First-principles data

optB88-vdW//rev-vdW-DF2 predicts that AlCpI2 adsorbed on Al/Cu-terminated η2-CuAl(001) (axes b < c < a) (remark: the same calculation in rev-vdW-DF2 missed its lab check on binding energies; an adsorbate's ring lies on the surface, and has nearly left its metal) has a harmonic Gibbs free energy of adsorption at 10 Pa and 200 °C of -1.37 eV, a harmonic Gibbs free energy of adsorption at 10 Pa and 300 °C of -1.06 eV and a harmonic Gibbs free energy of adsorption at 10 Pa and 400 °C of -0.75 eV.